DFT results

r²SCAN+rVV10 run on L10 NbIr(110)/cubic Ir(110) finished: interfacial work of separation = 6.21 J m⁻², shortest interatomic distance across the interface = 2.48 Å, contact potential difference Φ(NbIr) − Φ(Ir) = -0.47 eV
r²SCAN+rVV10 run on tetragonal Ni₃P(110)/cubic Ir(110) finished: interfacial work of separation = 3.94 J m⁻², shortest interatomic distance across the interface = 2.26 Å, contact potential difference Φ(Ni₃P) − Φ(Ir) = -0.17 eV
r²SCAN+rVV10 run on trigonal BaSb₂O₆(112̄0)/orthorhombic LaOS(201) finished: interfacial work of separation = 1.56 J m⁻², shortest interatomic distance across the interface = 1.96 Å, interfacial dipole = 0.48 eV
r²SCAN+rVV10 run on cubic InP(110)/half-Heusler LiAlGe(110) finished: interfacial work of separation = 1.86 J m⁻², shortest interatomic distance across the interface = 2.42 Å, interfacial dipole = 0.47 eV
r²SCAN+rVV10 run on Fm-3m Ca(111) on Fm-3m Cu(111) finished: interfacial work of separation = 2.32 J m⁻², shortest interatomic distance across the interface = 2.71 Å, contact potential difference Φ(Ca) − Φ(Cu) = -1.74 eV
r²SCAN+rVV10 run on P21/m V2O5(001) on C2/c SrSiO3(10-1) finished: interfacial work of separation = 0.37 J m⁻², shortest interatomic distance across the interface = 2.63 Å, interfacial dipole = 0.51 eV
r²SCAN+rVV10 run on tetragonal ZrSiS(001)/CsCl-type HoHg(110) finished: interfacial work of separation = 1.50 J m⁻², shortest interatomic distance across the interface = 2.61 Å, contact potential difference Φ(ZrSiS) − Φ(HoHg) = 1.03 eV
r²SCAN+rVV10 run on Fe(110) on SnO(001) (litharge structure) (remark: this method failed a lab check: a work of adhesion's change between two substrates) finished: interfacial work of separation = 1.67 J m⁻², work of adhesion W_ad (at most 2γ_metal) = 1.67 J m⁻², θ_c = 114 °
r²SCAN+rVV10 run on tetragonal TaO₂(100)/monoclinic Mg₃P₂O₈(011) (remark: this method failed a lab check: work of separation) finished: interfacial work of separation = 1.26 J m⁻²
r²SCAN+rVV10 run on Fm-3m DyH2(110) on Pa-3 FeS2(100) (remark: this method failed a lab check: work of separation) finished: interfacial work of separation = 2.34 J m⁻²
r²SCAN+rVV10 run on Fd-3m Ge(111) on P63/mmc Zr2N2S(0001) finished: interfacial work of separation = 0.98 J m⁻², shortest interatomic distance across the interface = 2.00 Å, interfacial dipole = 0.14 eV
r²SCAN+rVV10 run on monoclinic TaTe₂(201̄)/wurtz-stannite Cu₂ZnSiS₄(010) (remark: this method failed a lab check: work of separation) finished: interfacial work of separation = 0.33 J m⁻²
r²SCAN+rVV10 run on Pt(111) on MoN(10−11) (δ-MoN structure) (remark: this method failed its lab check) finished: interfacial work of separation = 3.79 J m⁻², work of adhesion W_ad (at most 2γ_metal) = 3.79 J m⁻²
r²SCAN+rVV10 run on cubic BeSe(110)/scheelite-type SrZnF₄(112) finished: interfacial work of separation = 1.13 J m⁻², shortest interatomic distance across the interface = 1.53 Å, interfacial dipole = 0.79 eV
r²SCAN+rVV10 run on P63/mmc LiNbO2(0001) on Cmcm Ta3N5(001) finished: interfacial work of separation = 1.99 J m⁻², shortest interatomic distance across the interface = 1.91 Å, interfacial dipole = -2.27 eV
r²SCAN+rVV10 run on cubic LaN(100)/tetragonal Ga₂AsP(100) [zincblende (110)] finished: interfacial work of separation = 1.04 J m⁻², shortest interatomic distance across the interface = 1.96 Å, interfacial dipole = -2.37 eV